First-principles data

Calculations on IrSiTe (P21/c) with DFT-r2SCAN yield an elastic constant C44 of 89.3 GPa, an elastic constant C55 of 83.0 GPa, an elastic constant C66 of 109 GPa, an elastic constant C15 of 8.6 GPa, an elastic constant C25 of -19.0 GPa and an elastic constant C35 of -22.4 GPa.

With r2SCAN+U, we obtain for Ca2CrO4Cl (Pbcm) an elastic constant C44 of 39.2 GPa, an elastic constant C55 of 26.3 GPa and an elastic constant C66 of 37.5 GPa.

With r2SCAN+U, we obtain for LuWO4 (P2/c) an elastic constant C44 of 63.3 GPa, an elastic constant C55 of 76.7 GPa, an elastic constant C66 of 89.8 GPa, an elastic constant C15 of 10.2 GPa, an elastic constant C25 of 1.4 GPa and an elastic constant C35 of -14.7 GPa.

Calculations on Y3Pd2 (R-3) with DFT-r2SCAN yield an elastic constant C11 of 89.7 GPa, an elastic constant C12 of 65.1 GPa, an elastic constant C13 of 57.9 GPa, an elastic constant C33 of 96.8 GPa, an elastic constant C44 of 10.7 GPa and an elastic constant C14 of -8.9 GPa.